Crystal  Symmetry  Functional  Result
Mg3ZnW4O16  C2  HSE06  average nearest-neighbor distance around Zn (CN = 6) 2.119 Å; average nearest-neighbor distance around Mg (CN = 6) 2.101 Å
Zn3CoTe4O12  P-1  HSE06  average nearest-neighbor distance around Zn (CN = 6) 2.183 Å